Within MACE-MPA-0 (machine-learned potential), Pb₅Si₃ (space group Pm, No. 6) is found to have a ΔHf of 0.42 eV atom⁻¹.
TiFeNiAl (space group F4̄3m, No. 216) was studied in LAK (remark: doubtful: it includes the strain energy of another functional's geometry), where its ΔHf equals -0.35 eV atom⁻¹.
Within HSE06, Au₄SnSb (space group C2/m, No. 12) is found to have a mean density of states in a window of roughly ±0.2 eV centred on EF of 0.333 states/eV per atom.
Within MACE-MPA-0 (machine-learned potential), wurtzite-kesterite Ag₂ZnSiS₄ (-1.5% biaxial strain in the (010) plane) is found to have a strain energy per atom of 2.547 meV per atom and a mean in-plane stress σ∥ (positive = tensile) of -1.248 GPa.